{"compound": "RbCoBiCl6", "space_group": "P312", "method": "PBEsol", "average volume per atom [Å^3/atom]": 30.7}
{"compound": "Sn3Ge4", "space_group": "C2/m", "system": "(001) surface, 12.8 Å thick hydrogen-passivated film", "method": "r2SCAN+SOC", "remark": "doubtful: it includes the strain energy of another functional's geometry", "surface energy referenced to the bulk and molecular H2 [J m⁻²]": 0.486}
{"compound": "Ta5W", "space_group": "Cmmm", "system": "V_W^{×}, tantalum-rich, 24 atoms/cell", "method": "r2SCAN+SOC", "remark": "doubtful: it includes the strain energy of another functional's geometry", "E_form [eV]": 3.23}
{"compound": "InAl3P2Sb2", "space_group": "Cmm2", "method": "MACE-MPA-0 (machine-learned potential)", "E_form [eV atom⁻¹]": -0.28}
{"compound": "HfTi3C2N2", "space_group": "Pmmm", "method": "SCAN", "electronic density of states near the Fermi level (within about 0.4 eV) [states/eV per atom]": 0.288}
{"compound": "LaAuO3", "space_group": "P21/m", "system": "La_Au^{×}, 30-site supercell, all Δμ = 0 relative to the elemental phases", "method": "r²SCAN", "E_form [eV]": -6.71}
{"compound": "Cd5S2SeTe2", "space_group": "Cm", "system": "(010) surface, 8.7 Å thick film", "method": "MS1", "VBM depth below vacuum [eV]": 5.68}
{"compound": "AuAg2", "space_group": "I4/mmm", "method": "r2SCAN+SOC", "electronic density of states near the Fermi level (within about 0.4 eV) [states/eV per atom]": 0.267}
{"compound": "TiPdTe4", "space_group": "P-3m1", "system": "Ni substituting for Pd, 1 in 4", "method": "rVV10", "electronic density of states near the Fermi level (within about 0.4 eV) [states/eV per atom]": 0.709}
{"compound": "TiIrCoAl", "space_group": "F-43m", "system": "Ru substituting for Ir, 1 in 8", "method": "r²SCAN", "electronic density of states near the Fermi level (within about 0.4 eV) [states/eV per atom]": 0.284, "spin polarization near EF [%]": 93.26, "net spin magnetisation per cell [μ_B]": 7, "largest on-site spin moment [μ_B]": 1.250}
{"compound": "Ca2Ag4Al5", "space_group": "Fmmm", "system": "Zn_Al (site 3 of 3), 1-in-15 replacement", "method": "HSE12s", "electronic density of states near the Fermi level (within about 0.4 eV) [states/eV per atom]": 0.280}
{"compound": "Sc4C3", "space_group": "I-43d", "system": "Fe_Sc, 1-in-16 replacement", "method": "SevenNet-0 (machine-learned potential)", "substitution energy [eV]": 0.66}
{"compound": "MgGa2GeN4", "space_group": "Amm2", "method": "mBJ", "median ħω of optical transitions [eV]": 8.661}
{"compound": "VFeSb", "space_group": "P63/mmc", "method": "LDA", "electronic density of states near the Fermi level (within about 0.2 eV) [states/eV per atom]": 1.419}
{"compound": "Nb13Rh3", "space_group": "Amm2", "system": "neutral Rh-on-Nb antisite (site 1 of 7), 32-atom cell", "method": "PBEsol", "electronic density of states near the Fermi level (within about 0.4 eV) [states/eV per atom]": 0.826}
{"compound": "Sr2TaNb4O9", "space_group": "P4/mmm", "system": "C substituting for O (next to 2 Ta), 1 in 18", "method": "MACE-MPA-0 (machine-learned potential)", "substitution energy [eV]": 5.10}